DFT (r2SCAN) gives the (110) stannite-type silver zinc tin sulfide surface an E_surf of 0.47 J/m^2. DFT (r2SCAN) predicts that the (001) NaPd5Si2 surface in No. 139 has an E_surf of 0.96 J/m^2. DFT (r2SCAN) predicts that CaScSb in No. 129 has a shear modulus G of 35 GPa and a Young's modulus (Y) of 86 GPa. r2SCAN+rVV10 gives the (0001) Li5Hf3Se8 surface in No. 166 an E_surf of 0.52 J/m^2. DFT (r2SCAN) gives Gd3Co2Ge4 in No. 12 a shear modulus G of 58 GPa and a Young's modulus (Y) of 145 GPa. the RPA on a reaction (on r2SCAN's orbitals, with some energies from r2SCAN) predicts that W3O8 in Cmmm (remark: from its rivals) has a V_avg (RPA, vs. Li, lower cutoff 0.05 V) of 1.61 V. DFT (r2SCAN) gives Sc2Ni3P4 in No. 115 a B0 of 153 GPa. DFT (r2SCAN) predicts that ordered AlSb0.5P0.5 in No. 122 has a magnetization M of 0.00 μ_B/atom.